Computed values

hexagonal yttrium indate [P6_3cm] | Boltzmann equation in r2SCAN | proportion of κ_L due to wave-like phonon tunnelling at 300 K (Boltzmann equation, r2SCAN) 4.37 % | ratio of largest to smallest principal lattice thermal conductivity at 300 K from the phonon Boltzmann equation at the r²SCAN level 1.10 | lattice thermal conductivity along the least conductive direction at 300 K (BTE, r2SCAN) 12.12 W/m-K | mean relative phonon linewidth at 300 K (BTE, r2SCAN) 1.76 % | isotropic average of the lattice thermal conductivity at 300 K at the r2SCAN level 12.5 W/m-K
Sr4GeP4 [P-43n] | Boltzmann equation in r2SCAN+rVV10 | proportion of κ_L due to wave-like phonon tunnelling at 300 K (Boltzmann equation, r2SCAN) 12.86 % | ratio of largest to smallest principal lattice thermal conductivity at 300 K from the phonon Boltzmann equation at the r²SCAN level 1.00 | lattice thermal conductivity along the least conductive direction at 300 K (BTE, r2SCAN) 3.41 W/m-K | mean relative phonon linewidth at 300 K (BTE, r2SCAN) 1.94 % | average lattice thermal conductivity at 300 K (r2SCAN+rVV10) 3.41 W/m-K
YTiNbO6 [P2_1/c] | Boltzmann equation in r2SCAN | proportion of κ_L due to wave-like phonon tunnelling at 300 K (Boltzmann equation, r2SCAN) 13.29 % | ratio of largest to smallest principal lattice thermal conductivity at 300 K from the phonon Boltzmann equation at the r²SCAN level 1.69 | lattice thermal conductivity along the least conductive direction at 300 K (BTE, r2SCAN) 3.56 W/m-K | mean relative phonon linewidth at 300 K (BTE, r2SCAN) 1.97 % | isotropic average of the lattice thermal conductivity at 300 K at the r2SCAN level 4.75 W/m-K
CuInSiSe4 [I-4] | Boltzmann equation in r2SCAN+rVV10 | proportion of κ_L due to wave-like phonon tunnelling at 300 K (Boltzmann equation, r2SCAN) 1.36 % | ratio of largest to smallest principal lattice thermal conductivity at 300 K from the phonon Boltzmann equation at the r²SCAN level 1.41 | lattice thermal conductivity along the least conductive direction at 300 K (BTE, r2SCAN) 4.43 W/m-K | mean relative phonon linewidth at 300 K (BTE, r2SCAN) 1.71 % | average κ_L at 300 K (BTE, r2SCAN) 5.03 W/m-K | orientationally averaged lattice contribution to the thermal conductivity for a crystallite size of 20 nm at 300 K (vdW-corrected r2SCAN) 1.228 W/m-K